| Crystal | Space group | Case | Theory | Remark | Result | experiment |
|---|---|---|---|---|---|---|
| TiMoAl4 | C2/m | - | PET-OMAD-S (machine-learned potential) | - | K_0 123 GPa | - |
| Li₂Si | R3̄m | As substituting for Si, on 1 of 8 sublattice sites | r2SCAN meta-GGA | - | lattice parameter a 4.338 Å; lattice parameter c 18.37 Å; average distance from the impurity site to its closest neighbour 2.366 Å; lattice volume change on a per-atom basis -0.485 % | - |
| MoCoSi(110) surface | F4̄3m | t_film = 3.9 Å | DFT (PBE) | - | density of states within about 0.2 eV of the Fermi energy 1.149 states/eV per atom; maximum local spin moment 0.074 μ_B | - |
| hP12-WB₂ | - | neutral missing W atom, 48-atom supercell, B-rich conditions | PET-MAD-S 1.6 (machine-learned potential) | - | formation energy 0.8 eV | - |
| ordered W₀.₂₅Mo₀.₇₅S₂ | Pmm2 | neutral missing S atom (site 1 of 4), pure-element reservoirs, 24-atom supercell | vdW-DF | doubtful: it includes the strain energy of another functional's geometry | formation energy 2.6 eV | - |
| rock-salt NaF | - | - | PET-MAD-S 1.6 (machine-learned potential) | - | polycrystalline longitudinal elastic wave velocity v_l 5.873 km/s; transverse sound velocity v_t of the polycrystalline aggregate 3.448 km/s; Debye temperature (elastic) 495.1 K | longitudinal speed of sound 5.66 km/s (rock salt, polycrystal), transverse speed of sound 3.323 km/s (NaCl structure, polycrystal, derived from elastic constants and density, VRH average), Debye temperature 473 K (298 K, from elastic constants) |
| W₂NbC₃ | Cm | - | SCAN | doubtful: it includes the strain energy of another functional's geometry | E_f -0.1 eV/atom | - |
| Ga₆TeSe₃S₂ | Cm | two-dimensional crystal, 3-layer-thick film | r2SCAN+rVV10 | - | calculated energy gap 1.4 eV | - |
| InGaSe2 | P63mc | sheet, 1 layer | r2SCAN+D4 | - | cleavage energy E_cl 0.2 J/m² | - |
| inverse perovskite Ca₃PbO | - | - | DFT (PBEsol) | - | E_f -1.6 eV/atom | - |
| NbSe₂ | P6₃/mmc | two-dimensional crystal, 3-layer-thick film | PBE+D3(BJ) | doubtful | cleavage energy E_cl 0.7 J/m² | - |
| Hg2ZnSSe2 | Cm | (010) surface, 4.2 Å film | DFT (PBEsol) | - | CBM depth below vacuum 4.0 eV | - |